solution-phase reaction H₂O₂ + Ge(OH)(SiH₃)₃ → H₂O + Ge(OH)(SiH₃)₂(OSiH₃) (solvent: water), 1 molar in pure water, molecules treated as undissociated, explicit solvent omitted
functional: LC-ωPBE-D3(BJ)/SMD//B3LYP-D4
remark: checked against only a few measurements
ΔG at 25 °C: -433.0 kJ mol⁻¹

the aqueous reaction HBr + Te(GeH3)(GeH2OH) → TeH(GeH3) + GeH2Br(OH), undissociated molecules at 1 mol/L in pure water, no explicit solvent
functional: ωB97M-V/C-PCM//B3LYP-D4
remark: checked against only a few measurements
ΔG at 25 °C: -24.2 kJ mol⁻¹

solution-phase reaction HF + SiF₃(SiH₂OH) → SiHF₃ + SiH₂F(OH) (solvent: water), 1 molar in pure water, molecules treated as undissociated, explicit solvent omitted
functional: PBE0-D3(BJ)/SMD//B3LYP-D4
remark: checked against only a few measurements; the continuum hydrates HF too weakly
ΔG at 25 °C: -142.1 kJ mol⁻¹

solution-phase reaction HF + Si₂H₆ → SiH₃F + SiH₄ (solvent: water), 1 molar in pure water, molecules treated as undissociated, explicit solvent omitted
functional: ωB97M-V/SMD//B3LYP-D4
remark: checked against only a few measurements; the continuum hydrates HF too weakly
ΔG at 25 °C: -116.2 kJ mol⁻¹
reaction energy (electronic, no ZPE or thermal corrections): -111.5 kJ mol⁻¹

aqueous reaction H2O + [Si(OH)(BH3)(SiH3)2]⁻ → [Si(OH)2(BH3)(SiH3)]⁻ + SiH4, 1 molar in pure water, molecules treated as undissociated, explicit solvent omitted
functional: PBE0-D3(BJ)/SMD//B3LYP-D4
remark: checked against only a few measurements
ΔG at 25 °C: -80.0 kJ mol⁻¹

the aqueous reaction H2O2 + Si(OH)3(SiH2OH) → H2O + Si(OH)3(OSiH2OH), undissociated molecules at 1 mol/L in pure water, no explicit solvent
functional: PBE0-D3(BJ)/SMD//B3LYP-D4
remark: checked against only a few measurements
ΔG at 25 °C: -557.0 kJ mol⁻¹

solution-phase reaction H₂O + SiH(OSiH₃)₃ → Si(OH)(OSiH₃)₃ + H₂ (solvent: water), 1 molar in pure water, molecules treated as undissociated, explicit solvent omitted
functional: LC-ωPBE-D3(BJ)/SMD//B3LYP-D4
remark: checked against only a few measurements
ΔG at 25 °C: -81.6 kJ mol⁻¹

solution-phase reaction SiF₃(OSiH₃) + H₂O₂ → SiF₃(OOH) + SiH₃(OH) (solvent: water), 1 molar in pure water, molecules treated as undissociated, explicit solvent omitted
functional: PBE0-D3(BJ)/SMD//B3LYP-D4
remark: checked against only a few measurements
ΔG at 25 °C: 44.5 kJ mol⁻¹